DFT results

DFT (LDA) predicts that a 2D form of BVCGe (space group R3m) (4 layers) (remark: doubtful) has an E_vac − E_F of 6.5 eV.
DFT-PBEsol predicts that a neutral Ta vacancy in TaNbC2 (space group P4/mmm) (32-atom cell) has a mean density of states in a window of roughly ±0.4 eV centred on E_F of 0.319 states/eV per atom.
MACE-MPA-0 (machine-learned potential) predicts that NiNbO4(001) (space group P2/c) (5.0 Å film) has a surface energy σ of 1.0 J m-2.
DFT-PBE gives WAlN2 (space group P3m1) a heat of formation of -0.6 eV per atom.
DFT-PBEsol predicts that a neutral Si monovacancy (V_Si) in Th2SiGeO8 (space group I-4m2) (48-atom cell, from the pure elements) has an energy of formation of 15.6 eV.
DFT-PBEsol predicts that In3PAsSb(010) (space group Cm) (4.4 Å film) has an ionization energy of 5.1 eV.
DFT-PBEsol gives N substituting for O (N_O) (site 1 of 2) in Mg2ZnO3 (space group Immm) (1 in 15) a cell spin magnetic moment of 0.999 μ_B and a highest spin magnetic moment among all atomic sites of 0.318 μ_B.
revPBE gives a neutral Si vacancy (site 3 of 3) in GeSi5 (space group I-4m2) (30-atom cell) a calculated widest DOS gap near the Fermi level E_F of 0.318 eV and a calculated HOMO-LUMO energy gap ΔE_HL of 0.000 eV.
DFT-r2SCAN predicts that GeSi2O6 (space group C2) has a calculated widest DOS gap near the Fermi level E_F of 5.235 eV and a calculated HOMO-LUMO energy gap ΔE_HL of 5.235 eV.
PBE+D3(BJ) gives a neutral Ga vacancy (4-fold site) in Ga2CS (space group R3m) (28-atom cell) (remark: doubtful: the moment doesn't fit the electron count, so bands are partly filled on this k-mesh) a cell spin magnetic moment of 0.779 μ_B and a highest spin magnetic moment among all atomic sites of 0.706 μ_B.
DFT (LDA) predicts that a neutral Cd monovacancy (V_Cd) (site 2 of 2) in ordered CdTe0.75Se0.25 (space group R3m) (under -3% of biaxial strain in the (111) plane, 32-atom cell) has an average outward displacement of the defect's nearest neighbors of -0.384 angstrom and a greatest distance moved by any host atom of 0.467 angstrom.
PET-OMat-S+D3(BJ) (machine-learned potential) predicts that Ga substituting for Sn (Ga_Sn) in Sn2PtSe6 (space group P-3m1) (1 in 8) has a substitutional energy of 0.2 eV.
WC predicts that a (10-10)-oriented film of NiAs (about 9 Å thick) has a mean density of states in a window of roughly ±0.2 eV centred on E_F of 0.680 states/eV per atom.
HSE03 predicts that WMo3Se2Te6 (space group Pm) has a calculated band gap E_g of 1.0 eV.
PBE+U predicts that Zn substituting for Al in AlF3 (space group Pm-3m) (25% Zn) has a cell spin magnetic moment of 1 μ_B and a highest spin magnetic moment among all atomic sites of 0.088 μ_B.
MACE-MPA-0 (machine-learned potential) predicts that Nb2ZrTiO8 (space group Pm) has a modulus of rigidity (Hill average) of 57.53 GPa, an isotropic Young's modulus in the Voigt–Reuss–Hill (VRH) scheme of 151.0 GPa, a frequency of the highest optical mode at Γ in the computed cell of 556.8 cm⁻¹, a Voigt-Reuss-Hill Poisson ratio ν_VRH of 0.312, a longitudinal acoustic velocity (polycrystalline average) of 6.099 km s⁻¹ and a transverse acoustic velocity v_T in polycrystalline form of 3.189 km s⁻¹.
PBE+D3 gives the (110) surface of B2 MgAu (space group Pm-3m) (16.1 Å film) a mean density of states in a window of roughly ±0.2 eV centred on E_F of 0.319 states/eV per atom.
DFT-PBE predicts that W6Cr7 (space group R-3m) has a calculated band gap E_g of 0.0 eV.
PET-OMAD-S (machine-learned potential) predicts that a neutral He interstitial in Ge5C (space group P3m1) (24-atom cell, C-rich) has an energy of formation of 0.9 eV.
DFT-PBEsol gives CuTiO2 (space group R-3m) a volume of 11 Å3/atom.
DFT-PBE gives Pb2ScTaO6 (space group Amm2) a calculated widest DOS gap near the Fermi level E_F of 2.873 eV and a calculated HOMO-LUMO energy gap ΔE_HL of 2.873 eV.
DFT-r2SCAN predicts that InAl4Sb5 (space group Cm) has a calculated band gap E_g of 1.2 eV.
SevenNet-0+D3(BJ) (machine-learned potential) predicts that SnCl4 (space group P2/c) has a heat of formation of -1.1 eV per atom.
MEAM (force field) gives PdNi3(010) (space group P21/m) (3.6 Å film) a surface energy σ of 1.8 J m-2.
DFT (LDA) predicts that a 2D form of tetragonal SnO (1 layer) has a cleaving energy of 0.5 J m-2.
DFT-r2SCAN predicts that As substituting for S (As_S) (site 2 of 5) in ordered HgS0.625Se0.375 (space group P3m1) (20% As) has a calculated HOMO-LUMO energy gap ΔE_HL of 0.000 eV.
DFT (LDA) predicts that ScTaO4 (space group Pc) has a heat of formation of -3.6 eV per atom.
DFT-PBEsol predicts that a 2D form of Sn2Ge2TeSe3 has a heat of formation of -0.2 eV per atom.
DFT-PBEsol predicts that HfZrNbN3(010) (space group Imm2) (6.7 Å film) has a ⟨d_NN⟩ of 2.160 angstrom, a z_max − z_min of the slab's atomic positions of 4.693 angstrom and a shortest interatomic contact of 2.017 angstrom.
DFT-r2SCAN predicts that ordered Zr0.5Ti0.5Si(010) (space group P21/m) (7.4 Å film) has an E_vac − E_F of 3.7 eV.
DFT (LDA) predicts that Zr2Si (space group I4/mcm) has a mean density of states in a window of roughly ±0.2 eV centred on E_F of 0.543 states/eV per atom.
DFT-PBE predicts that the (100) surface of Na6PbO5 (space group I4mm) (3.9 Å film) has a ⟨d_NN⟩ of 2.160 angstrom, a z_max − z_min of the slab's atomic positions of 3.252 angstrom and a shortest interatomic contact of 2.078 angstrom.